[DD-r²SCANH] ordered Mg0.2Cd0.8Se0.4Te0.6 (space group Cm, No. 8), neutral selenium-on-tellurium antisite (next to 3 Cd and 1 Mg), 30-atom cell: theoretical widest gap near the Fermi level = 1.842 eV, theoretical gap between filled and empty levels = 1.842 eV
[r2SCAN] MoAl, (100) film, about 8 Å thick, with Pt for the outermost Al: density of states within about 0.2 eV of the Fermi level = 0.504 states/eV per atom
[HSE06] chalcopyrite magnesium silicon arsenide, substitutional zinc impurity at the silicon site, 1 in 10: substitution energy = 2.02 eV
[SCAN] BaMgBiH (space group P3m1, No. 156) (remark: doubtful: it includes the strain energy of another functional's geometry): formation energy = -0.75 eV/atom
[r²SCAN+SOC] PtSnTe (space group Pca21, No. 29), (100) facet, 9.7 Å film: density of states within about 0.2 eV of the Fermi level = 0.306 states/eV per atom
[r2SCAN] Zr3Ta5C8 (space group Cm, No. 8): lattice constant a = 5.566 Å, lattice constant b = 3.214 Å, lattice constant c = 21.13 Å
[PET-MAD-S 1.6 (machine-learned potential)] HgZn3SSe3 (space group Cm), (010) surface, 4.0 Å film: surface energy = 0.31 J/m2
[r2SCAN] HfPtPdCu (space group I-4m2, No. 119), (100) facet, 9.9 Å film: work function = 4.44 eV
[r2SCAN] InAlBP3 (space group Imm2, No. 44): hole mass (harmonic mean over directions) = 0.274 m_e, shear modulus (Hill average) = 54.05 GPa, Young's modulus (Hill average) = 136.5 GPa, Poisson's ratio (Hill average) = 0.263, Vickers hardness (empirical estimate) = 8.161 GPa
[r2SCAN] strontium molybdate (SrMoO4) (space group P21/c, No. 14), (001) facet, 10.5 Å film: electron affinity = 3.20 eV
[r2SCAN] Ge9S9AsSe8, 2D sheet, close pair: lattice constant a = 20.95 Å, lattice constant b = 21.89 Å, height between the outermost atoms = 3.347 Å, shortest distance between the two As atoms = 2.500 Å
[PBEsol] Heusler UNi2Sn, (110) facet, 6.8 Å film: work function = 3.38 eV
[r²SCAN+SOC] ordered Cd0.25Hg0.75Se0.25Te0.75 (space group Amm2, No. 38), substitutional indium impurity at the mercury site (next to 1 Se and 3 Te), 1 in 12 (remark: doubtful: it includes the strain energy of another functional's geometry): substitution energy = -0.10 eV
[PBEsol] Tl4InI5, film with its surfaces parallel to the (010) planes, about 10 Å thick: lattice constant a = 4.857 Å, lattice constant b = 24.28 Å, mean distance to the nearest neighbour = 3.364 Å, height between the outermost atoms = 6.795 Å
[PBEsol] RhAl2 (space group P-62m, No. 189), substitutional palladium impurity at the rhodium site (site 1 of 2), 11.1% Pd: density of states within about 0.4 eV of the Fermi level = 0.294 states/eV per atom
[PET-OMat-S (machine-learned potential)] Sr2NiCuP2 (space group P-6m2, No. 187) (remark: without LO-TO splitting): highest zone-center phonon = 286 cm-1
[r2SCAN] BaMgCu (space group P4/nmm), neutral Cu vacancy, 24-atom cell: density of states within about 0.4 eV of the Fermi level = 0.739 states/eV per atom
[r2SCAN] Cs2NaCrF6 (space group Fm-3m), (110) surface, 6.1 Å film: magnetic moment = 0.30 μB/atom
[r2SCAN] FeCu2Al4 (space group R-3m), (11-20) surface, 10.2 Å film: magnetic moment = 0.21 μB/atom
[r2SCAN] CoPt3 (space group P4/mmm, No. 123): lattice constant a = 2.729 Å, lattice constant c = 7.707 Å, density = 18.63 g/cm³, mean distance to the nearest neighbour = 2.652 Å, shortest distance between two atoms = 2.626 Å
[PBEsol] Pt2PdGe4 (space group R-3m, No. 166): formation energy = -0.39 eV/atom
[HISS] CaGaAsO (space group P63mc, No. 186) (remark: doubtful): electron effective mass = 0.27 m_e
[sX-LDA] GaAlBAs3 (space group Cm), (010) surface, 9.4 Å film: ionization potential = 5.58 eV
[optB86b-vdW] CdGaNO (space group Pca21, No. 29) (remark: doubtful: it includes the strain energy of another functional's geometry): formation energy = -0.89 eV/atom